{"formula": "monoclinic HfO2", "sg": "P21/c", "case": "interstitial C, charge +1, spin 1/2, about C1 symmetry, nucleus: Hf with 7 O at 2.05 to 2.34 Å and 1 C at 2.32 Å, 2.32 Å from the atom with the most spin", "xc": "r2SCAN on HSE06 geometries", "remark": "the isotropic part lacks core polarization", "isotropic ¹⁷⁷Hf hyperfine coupling a [MHz]": -22.9, "axial ¹⁷⁷Hf hyperfine coupling b (A∥ = a + 2b) [MHz]": -0.88}